LC-ωPBE-D3(BJ)/SMD//B3LYP-D4 run on the aqueous reaction H2O + SiF3(OB(OH)2) → B(OH)3 + SiF3(OH), undissociated molecules at 1 mol/L in pure water, no explicit solvent (remark: checked against only a few measurements) finished: Gibbs energy of reaction at 25 °C = -15.1 kJ/mol
ωB97M-V/C-PCM//B3LYP-D4 run on reaction SiF3(OSiH3) + H2SO4 → SiF3(OS(O)2(OH)) + SiH3(OH) in aqueous solution, solutes in molecular (undissociated) form, 1 M in pure water, implicit solvation only (remark: checked against only a few measurements) finished: Gibbs energy of reaction at 25 °C = 50.3 kJ/mol
ωB97M-V/C-PCM//B3LYP-D4 run on reaction H3PO4 + Ge(OH)3(NHGeH3) → P(O)(OH)2(OGe(OH)3) + GeH3(NH2) in aqueous solution, solutes in molecular (undissociated) form, 1 M in pure water, implicit solvation only (remark: checked against only a few measurements) finished: Gibbs energy of reaction at 25 °C = -9.5 kJ/mol
ωB97M-V/SMD//B3LYP-D4 run on the aqueous reaction SiF3(CH3) + H2O → CH4 + SiF3(OH), undissociated molecules at 1 mol/L in pure water, no explicit solvent (remark: checked against only a few measurements) finished: Gibbs energy of reaction at 25 °C = -81.3 kJ/mol, electronic energy of reaction = -70.7 kJ/mol
LC-ωPBE-D3(BJ)/SMD//B3LYP-D4 run on CH3C(O)OOH + SiH3(GeH3) → CH3COOH + SiH2(OH)(GeH3) (in water), solutes in molecular (undissociated) form, 1 M in pure water, implicit solvation only (remark: checked against only a few measurements) finished: Gibbs energy of reaction at 25 °C = -412.1 kJ/mol
ωB97M-V/SMD//B3LYP-D4 run on aqueous reaction H2O + [Si(OH)3(OGa(OH)3)]⁻ → Si(OH)4 + [Ga(OH)4]⁻, solutes in molecular (undissociated) form, 1 M in pure water, implicit solvation only (remark: checked against only a few measurements) finished: Gibbs energy of reaction at 25 °C = 18.5 kJ/mol, electronic energy of reaction = 43.8 kJ/mol
ωB97M-V/C-PCM//B3LYP-D4 run on the aqueous reaction Si(CH3)4 + HF → CH4 + SiF(CH3)3, undissociated molecules at 1 mol/L in pure water, no explicit solvent (remark: checked against only a few measurements) finished: Gibbs energy of reaction at 25 °C = -148.1 kJ/mol
DLPNO-CCSD(T)/CBS//B3LYP-D4 plus ωB97M-V/SMD solvation run on CH3C(O)OOH + Si(OH)(PH2)(SiH3)2 → CH3COOH + Si(OH)(PH2)(SiH3)(OSiH3) (in water), solutes in molecular (undissociated) form, 1 M in pure water, implicit solvation only (remark: checked against only a few measurements) finished: Gibbs energy of reaction at 25 °C = -534.6 kJ/mol
DLPNO-CCSD(T)/CBS//B3LYP-D4 plus ωB97M-V/SMD solvation run on H2O2 + Si(GeH3)(OSiH3)3 → H2O + Si(OGeH3)(OSiH3)3 (in water), solutes in molecular (undissociated) form, 1 M in pure water, implicit solvation only (remark: checked against only a few measurements) finished: Gibbs energy of reaction at 25 °C = -480.9 kJ/mol
r2SCAN-D4/SMD//B3LYP-D4 run on the aqueous reaction H3PO4 + SiF(OH)2(OSiF3) → SiF3(OP(O)(OH)2) + SiF(OH)3, undissociated molecules at 1 mol/L in pure water, no explicit solvent (remark: checked against only a few measurements) finished: Gibbs energy of reaction at 25 °C = 20.7 kJ/mol
r2SCAN-D4/SMD//B3LYP-D4 run on [B(OH)4]⁻ + H2O2 → [B(OH)3(OOH)]⁻ + H2O (in water), solutes in molecular (undissociated) form, 1 M in pure water, implicit solvation only (remark: checked against only a few measurements) finished: Gibbs energy of reaction at 25 °C = -16.8 kJ/mol
LC-ωPBE-D3(BJ)/SMD//B3LYP-D4 run on the aqueous reaction HCl + InCl2(PH2)(H2O) → PH3 + InCl3(H2O), undissociated molecules at 1 mol/L in pure water, no explicit solvent (remark: checked against only a few measurements) finished: Gibbs energy of reaction at 25 °C = -51.2 kJ/mol
PBE0-D3(BJ)/SMD//B3LYP-D4 run on H3PO4 + SiH2(OH)(SiH3) → H2O + P(O)(OH)2(OSiH2SiH3) (in water), solutes in molecular (undissociated) form, 1 M in pure water, implicit solvation only (remark: checked against only a few measurements) finished: Gibbs energy of reaction at 25 °C = 2.1 kJ/mol
ωB97M-V/C-PCM//B3LYP-D4 run on H3PO4 + Te(GeH3)(GeH2OH) → P(O)(OH)2(OGeH2OH) + TeH(GeH3) (in water), solutes in molecular (undissociated) form, 1 M in pure water, implicit solvation only (remark: checked against only a few measurements) finished: Gibbs energy of reaction at 25 °C = 14.0 kJ/mol
ωB97M-V/SMD//B3LYP-D4 run on Si(OH)2(OSiH3)(CH2CH2CH3) + HF → SiF(OH)2(CH2CH2CH3) + SiH3(OH) (in water), solutes in molecular (undissociated) form, 1 M in pure water, implicit solvation only (remark: checked against only a few measurements; the continuum hydrates HF too weakly) finished: Gibbs energy of reaction at 25 °C = -32.7 kJ/mol, electronic energy of reaction = -26.5 kJ/mol
ωB97M-V/C-PCM//B3LYP-D4 run on the aqueous reaction HF + SiF3(CH2SiH3) → SiH3(CH3) + SiF4, undissociated molecules at 1 mol/L in pure water, no explicit solvent (remark: checked against only a few measurements) finished: Gibbs energy of reaction at 25 °C = -98.2 kJ/mol
ωB97M-V/C-PCM//B3LYP-D4 run on aqueous-phase reaction between H3PO4 and SiF(OH)3 giving SiF(OH)2(OP(O)(OH)2) and H2O, solutes in molecular (undissociated) form, 1 M in pure water, implicit solvation only (remark: checked against only a few measurements) finished: Gibbs energy of reaction at 25 °C = 14.5 kJ/mol
ωB97M-V/C-PCM//B3LYP-D4 run on aqueous-phase reaction between SiF(NHSiH3)3 and H2SO4 giving SiF(NHSiH3)2(OS(O)2(OH)) and SiH3(NH2), solutes in molecular (undissociated) form, 1 M in pure water, implicit solvation only (remark: checked against only a few measurements) finished: Gibbs energy of reaction at 25 °C = -26.8 kJ/mol
r2SCAN-D4/SMD//B3LYP-D4 run on the aqueous reaction NH2OH + Si(OH)4 → Si(OH)3(ONH2) + H2O, undissociated molecules at 1 mol/L in pure water, no explicit solvent (remark: checked against only a few measurements) finished: Gibbs energy of reaction at 25 °C = 13.9 kJ/mol
DLPNO-CCSD(T)/CBS//B3LYP-D4 plus ωB97M-V/SMD solvation run on H3PO4 + Si(OH)3(OHfF3) → P(O)(OH)2(OHfF3) + Si(OH)4 (in water), solutes in molecular (undissociated) form, 1 M in pure water, implicit solvation only (remark: checked against only a few measurements) finished: Gibbs energy of reaction at 25 °C = -3.4 kJ/mol
ωB97M-V/SMD//B3LYP-D4 run on HF + SiH(OH)(AsH2)(SiH3) → SiF(OH)(AsH2)(SiH3) + H2 (in water), solutes in molecular (undissociated) form, 1 M in pure water, implicit solvation only (remark: checked against only a few measurements; the continuum hydrates HF too weakly) finished: Gibbs energy of reaction at 25 °C = -113.5 kJ/mol, electronic energy of reaction = -109.7 kJ/mol
LC-ωPBE-D3(BJ)/SMD//B3LYP-D4 run on reaction Si(OH)(CH3)2(OSiH3) + H3PO4 → Si(OH)(CH3)2(OP(O)(OH)2) + SiH3(OH) in aqueous solution, solutes in molecular (undissociated) form, 1 M in pure water, implicit solvation only (remark: checked against only a few measurements) finished: Gibbs energy of reaction at 25 °C = 3.9 kJ/mol
LC-ωPBE-D3(BJ)/SMD//B3LYP-D4 run on H2O + SiF3(OH) → HF + SiF2(OH)2 (in water), solutes in molecular (undissociated) form, 1 M in pure water, implicit solvation only (remark: checked against only a few measurements; the continuum hydrates HF too weakly) finished: Gibbs energy of reaction at 25 °C = 18.0 kJ/mol
ωB97M-V/C-PCM//B3LYP-D4 run on aqueous-phase reaction between H3PO4 and B(OH)2(NHSiH3) giving P(O)(OH)2(OB(OH)2) and SiH3(NH2), solutes in molecular (undissociated) form, 1 M in pure water, implicit solvation only (remark: checked against only a few measurements) finished: Gibbs energy of reaction at 25 °C = -12.3 kJ/mol